Q: What does B3LYP-D4/C-PCM give for the first intermediate in the aqueous cleavage of the Si-O bond of Si(OH)3-OH by water (6 further explicit waters, in pure water, associative path; at this point: adduct)?
A: The distance between the central Si and the leaving O is 1.759 Å.